Simulation summary

Compound & Space group & System & Functional & Remark & Result \\
\hline
gaseous OsI & - & name: osmium monoiodide & binary-encounter-Bethe (BEB) theory on Hartree-Fock orbitals with an ωB97M-V threshold & not checked against measurements; its ionization threshold is unsure; Hartree-Fock's electronic state may differ from DFT's & electron-impact ionization rate constant (Maxwellian EEDF, T_e = 2 eV) 8.6e-16 m³/s; electron-impact ionization rate constant (Maxwellian EEDF, T_e = 3 eV) 5.4e-15 m³/s; electron-impact ionization rate constant (Maxwellian EEDF, T_e = 5 eV) 2.7e-14 m³/s; electron-impact ionization rate constant (Maxwellian EEDF, T_e = 10 eV) 1.1e-13 m³/s \\
β-Si3N4(10-10) with NH2 and NH coverages of 4.5 and 4.5 nm⁻² & - & recoil ejection of H from the surface, 1.32 nm² slab at 0 K, outermost H launched along the outward normal, 1 bond to substrate N & r2SCAN molecular dynamics & not checked against measurements & min. recoil energy required for ejection 5.38 eV; minimum recoil energy for ejection over the removal energy at frozen geometry 1.12 \\
amorphous In-Ga-Zn oxide (In:Ga:Zn = 3:2:1) & - & In atom (bonded to 6 O at 2.09 to 2.21 Å), defect-free, quenched sample 1 & LAK on r2SCAN geometries & such values missed their lab check, which had only other elements; a learned potential made the glass; the sign means little, as η is near 1 & C_Q(¹¹⁵In) -85 MHz \\
gas-phase ion-pair formation e⁻ + MoCpCl(CO)3 → MoCp(CO)3⁺ + Cl⁻ + e⁻ & - & - & PBE0-D3(BJ)//ωB97X-D3(BJ) & not checked against measurements & thermochemical threshold E_th(0 K) 6.92 eV \\
bare Si0.5Ge0.5(100), with buckled dimers (p(2×2)) & - & recoil ejection of Si from the surface, kick 50° from the outward normal at a random open azimuth to the Si atom, which has 3 Si-Ge bonds to the surface and lies 0.88 Å below the highest atom, 1.22 nm² cell at 0 K, one trajectory after a recoil of 7.029 eV & r2SCAN molecular dynamics & - & normal component of the Si kinetic energy after 12.16 fs 2.85 eV; normal component of the Si kinetic energy after 22.95 fs 3.09 eV; normal component of the Si kinetic energy after 34.53 fs 2.60 eV; normal component of the Si kinetic energy after 47.98 fs 1.62 eV; normal component of the Si kinetic energy after 64.67 fs 0.90 eV; normal component of the Si kinetic energy after 87.41 fs 0.56 eV \\
amorphous In-Ga-Zn-O (In:Ga:Zn = 2:1:3) & - & O atom (neighbours Ga at 1.88 Å (which has 5 O), Zn at 2.02 Å (5 O), In at 2.21 Å (6 O), In at 2.38 Å (4 O); 3.44 Å from the defect) at an O vacancy (charge 0; the missing O was bonded to 1 In, 1 Ga and 2 Zn; nearest metals Zn at 1.7 Å, In at 1.7 Å, Ga at 2.0 Å, Zn at 2.4 Å and Zn at 3.5 Å) & LAK on r2SCAN geometries & such values missed their lab check; a learned potential made the glass; it may ionize in a larger cell; includes a lasting rearrangement of the glass & ¹⁷O quadrupole coupling C_Q (eQV_zz/h) -3.20 MHz; EFG tensor asymmetry 0.53 \\
Si(100)-(2×1):F with F–Si–Si–F dimers & - & surface F atom (bonded to Zr of the adsorbate; 0.3 Å below the adsorbate-free surface's top heavy atom) beside reacted ZrCl4 (split into Cl3FZr (with F from the slab, on F) and Cl (on Si)), adsorbed at an areal density of 0.85/nm² & HSE06 ΔSCF on r2SCAN+rVV10 geometries & its lab check passed, but had no case like this; other products may be lower & F 1s binding energy (referenced to the vacuum level of the adsorbate-free surface, calibrated to one measured line) 690.67 eV \\
O2 on Se's site in free-standing monolayer PdSe2 (pentagonal) & - & - & r2SCAN+rVV10 & a lower bound, as the guest's own compounds aren't counted; not checked against measurements & E_form of the neutral defect, Se-rich, O reference: O2 gas -0.60 eV; E_form of the neutral defect, Pd-rich, O reference: O2 gas -0.86 eV \\
solid Zr2(NMe2)6I2 & - & molecular crystal, space group P-1, 2 formula units per primitive cell & rev-vdW-DF2 & - & D_calc 2.013 g/cm³ \\
amorphous In-Zn oxide (In:Zn = 1:3) & - & O atom (bonded to 2 In and 2 Zn; 3.49 Å from the defect) at interstitial H (charge -1; as a hydroxyl; nearest metals Zn at 2.2 Å, Zn at 2.3 Å, In at 2.5 Å, In at 2.6 Å and In at 2.6 Å) & LAK on r2SCAN geometries & such values missed their lab check; a learned potential made the glass; it may ionize in a larger cell; metals trap two of the electrons, and in HSE06 such forms are almost never as stable as charge +1; includes a lasting rearrangement of the glass & ¹⁷O quadrupole coupling C_Q (eQV_zz/h) 2.68 MHz \\
Mo(110) (clean surface) & - & C atom (bonded to N and 2 C, and to Mo of the surface; C-N 1.40 Å, C-C 1.41 to 1.45 Å, C-surface Mo 2.19 Å) of intact adsorbed benzotriazole, adsorbed at an areal density of 0.89/nm² & r2SCAN+rVV10 & - & height relative to the topmost heavy atom of the surface before adsorption 2.1 angstrom \\
O vacancy with added N near the amorphous Al2O3/amorphous InGa3Zn2O8 interface & - & distance from interface 1 into the amorphous InGa3Zn2O8: 2.6 Å & HISS & one site in one model; not checked against measurements & E_b(N) at constant q = +1 (vs. free N atom, E_b > 0 means bound) 4.70 eV; E_b(N) at constant q = 0 (vs. free N atom, E_b > 0 means bound) 4.08 eV; N binding energy with E_F at the conduction band edge of a-InGa3Zn2O8 (free-atom reference, positive = bound) 5.15 eV \\
wurtzite GaN & P63mc & defect pair of fluorine in an interstitial position and silicon substituting for gallium (F_i–Si_Ga), charge 0, atom: N with 1 Si at 1.83 Å, 3 Ga at 1.95 to 2.09 Å and 1 F at 2.30 Å, 1.8 Å from the defect & DFT (r2SCAN) & - & QTAIM atomic charge of N in the ground state -1.82 e; shift in the QTAIM atomic charge of N from its value in the defect-free crystal -0.21 e \\
amorphous gallium zinc oxide with an atomic Ga:Zn ratio of 1:1 & - & O atom (neighbours Ga at 1.87 Å (which has 3 O), Ga at 1.90 Å (5 O), Zn at 1.99 Å (5 O), Zn at 2.44 Å (4 O); 2.66 Å from the defect) at an O vacancy (charge +1; the missing O was bonded to 1 Ga and 2 Zn; nearest metals Ga at 1.5 Å, Zn at 2.1 Å, Zn at 2.2 Å, Ga at 2.9 Å and Ga at 3.2 Å) & HSE06 on r2SCAN geometries & a learned potential made the glass; this form is never the stable one in HSE06 & local s spin magnetization inside the PAW sphere 0.010 electrons; p contribution to the atom's net spin in its projector augmented-wave (PAW) sphere 0.089 electrons \\
extra Mo atom in phosphosilicate glass with one P to eight Si & - & charge q = +1, E_F − E_VBM = E_g/2, mean of the per-cell minimum-energy sites & r2SCAN+rVV10 on r2SCAN geometries & not checked against measurements; the glass is a bond-switching model & formation energy with μ_Mo = E(bulk Mo) 3.39 eV; insertion energy relative to an isolated Mo atom -2.60 eV \\
gaseous RhF & - & name: rhodium monofluoride & ωB97M-V//ωB97X-D3(BJ) & the singlet is spin-contaminated, so the true gap may differ much & relative electronic energy of the singlet (triplet = 0) 0.19 eV \\
gas-phase reaction Zr(NMe2)4 + NH3 → Zr(NH2)(NMe2)3 + HNMe2 & - & - & PBE0-D3(BJ) & not checked against measurements & enthalpy change of the reaction at 298 K 8.9 kJ/mol; ΔS of reaction at T = 298 K and p = 1 bar 36 J/(mol K) \\
H⁻ + GeH2(OH)⁺ ion-pair channel of gas-phase GeH3(OH) under electron impact & - & - & r2SCAN-D4//ωB97X-D3(BJ) & not checked against measurements & thermochemical threshold E_th(0 K) 10.34 eV \\
gaseous BHBr & - & name: bromohydridoboron & ωB97X-D3(BJ) & - & B partial atomic charge (Hirshfeld) 0.06 e; H partial atomic charge (Hirshfeld) -0.04 e; Br partial atomic charge (Hirshfeld) -0.02 e; Hirshfeld ρ_s(B) 0.78; Hirshfeld ρ_s(H) 0.07; Hirshfeld ρ_s(Br) 0.15 \\
Ir3Ge7-type Mo3Sb7 & - & r2SCAN-relaxed structure & LAK & - & ρ₀λ figure of merit in the constant-mean-free-path approximation 22.4 ×10⁻¹⁶ Ω m² \\
Ru-site Ir in amorphous Ru70Ta30 & - & mean across local environments, one per site & RPBE on r2SCAN geometries & not checked against measurements; a learned potential made the glass & substitution energy with bulk Ir and bulk Ru as reference states -0.41 eV \\
bare Cu(111) & - & reaction [C4H9S]* + AlMe3 → Me* + [C4H9S]AlMe2 (AlMe3 = trimethylaluminium) at a full inhibitor layer of butanethiol (bound by BuSH → C4H9S* + ½ H2; 6.1 per nm²), less one molecule per cell,, 1.48 nm² cell, gas at 10 Pa & transition-state theory on r2SCAN+rVV10 & not checked against measurements; with estimated vibrations & log10 of the net rate per site in s⁻¹ at 150 °C, ignoring competing reactions -8.8; log10 of the net rate per site in s⁻¹ at 250 °C, ignoring competing reactions -7.1; log10 of the net rate per site in s⁻¹ at 350 °C, ignoring competing reactions -6.0 \\
sulfur at the Σ7 (321)[-111] symmetric tilt grain boundary in fcc rhodium & - & areal solute density 1/0.81 nm⁻² & DFT (r2SCAN) & not checked against measurements; a lower, rearranged form isn't counted; the host has moments that may be an artifact & E_seg^FS (substitutional site in bulk Rh → most stable site on either fracture surface, negative = bound) -3.52 eV \\
reaction NO* → N* + O* on Sc/Si-terminated ScSi(010) (axes c < a < b) & - & - & optB88-vdW//rev-vdW-DF2 & the same calculation in rev-vdW-DF2 missed its lab check & activation barrier relative to the adsorbed reactant 0.00 eV \\
gas-phase dissociative electron attachment e⁻ + SiH3Me → SiH2Me + H⁻ & - & - & r2SCAN-D4//ωB97X-D3(BJ) & not checked against measurements & thermochemical threshold E_th(0 K) 3.06 eV \\
amorphous InGaZnO4 of low density (5.24 g/cm³) & - & O atom (bonded to 2 In and 2 Zn; 3.41 Å from the defect) at an O vacancy (charge +2; the missing O was bonded to 2 In, 1 Ga and 1 Zn; nearest metals Zn at 1.9 Å, Ga at 2.0 Å, In at 2.3 Å, In at 3.1 Å and In at 3.6 Å) & DFT (r2SCAN) & such values missed their lab check; a learned potential made the glass; includes a lasting rearrangement of the glass & ¹⁷O quadrupole coupling C_Q (eQV_zz/h) -1.64 MHz; EFG tensor asymmetry 0.65 \\
free-standing (0001) film of 6 cation layers cut from layered hexagonal (P63/mmc) AlN & - & indices based on a 3.3 × 3.3 × 4.1 Å unit cell, bare surfaces & r2SCAN+rVV10 & not checked against measurements & layer-averaged cation Bader charge (cation layer 1 from the surface, mean of top and bottom) 2.41 e; layer-averaged cation Bader charge (cation layer 2 from the surface, mean of top and bottom) 2.44 e; layer-averaged cation Bader charge (cation layer 3 from the surface, mean of top and bottom) 2.45 e \\
TaC & Fm-3m & aluminum in an interstitial position (Al_i) & DFT (r2SCAN) & - & Al Bader charge 2.34 e; μ(Al) 0.0 μ_B; V_rel 18.5 Å^3; minimum Al-C distance 1.92 angstrom; minimum Al-Ta distance 2.35 angstrom \\
amorphous Al2O3 with 7.2 OH per nm² & - & reaction HexSH → C6H13S* + H* (by S-H scission; HexSH = hexanethiol), 1.11 nm² cell & r2SCAN+rVV10 & not checked against measurements; one patch of a glass that a learned potential made; the slab has a lower form & reaction energy from the separated reactants to the adsorbed products -0.77 eV \\
h-BN & P63/mmc & interstitial H next to interstitial H, at the measured lattice, charge +1, spin 1/2, about Cs symmetry, nucleus: N with 1 H at 1.03 Å and 3 B at 1.52 to 1.56 Å, 2.28 Å from the atom with the most spin & r2SCAN on HSE06 geometries & this charge is never the stable one & quadrupolar coupling constant C_Q for nitrogen-14 1.80 MHz; N↑ − N↓ in the atom's Voronoi cell 0.025 electrons \\
reaction CHC* → C2* + H* on Al3Sc(111) & - & - & non-spin-polarized r2SCAN+rVV10//rev-vdW-DF2 in VASP & the same calculation in rev-vdW-DF2 missed its lab check; these minima needn't be the lowest & forward activation energy from the local minimum immediately preceding the transition state 0.790 eV; transition-state energy relative to the local minimum just after it on the reaction path 1.035 eV \\
prereaction adduct in the vapor-phase silylation AlCl3 + SiHCl3 → Al(SiCl3)Cl2 + HCl & - & spin-zero state & PBE0-D3(BJ)//ωB97X-D3(BJ) & not checked against measurements & enthalpy minus the summed enthalpies of the isolated reactants, all at 298 K -38.7 kJ/mol \\